DFT results

AlYC (space group No. 63), (110) face, 9.7 Å film by HSE → work function 3.16 eV